Calculated properties

| Crystal | Space group | Case | Theory | Remark | Isotropic ⁷³Ge hyperfine coupling a [MHz] | Axial ⁷³Ge hyperfine coupling b (A∥ = a + 2b) [MHz] |
|---|---|---|---|---|---|---|
| rutile germanium dioxide | - | technetium on the germanium site (Tc_Ge), charge -1, spin 1, about D2h symmetry, nucleus: Ge with 6 O at 1.83 to 1.93 Å, 2.9 Å from the atom with the most spin, mean of 2 alike | r2SCAN on HSE06 geometries | the isotropic part lacks core polarization | 5.86 | 0.10 |
| diamond-cubic Ge | Fd-3m | Pt on Ge's site, at the measured lattice, charge -1, spin 1/2, about Cs symmetry, nucleus: Ge with 4 Ge at 2.45 Å, 6.26 Å from the atom with the most spin, mean of 2 alike | DFT-HSE06 | sensitive to the k-mesh; rough, as it's sensitive to the k-mesh; the isotropic part lacks core polarization | -6.16 | -0.65 |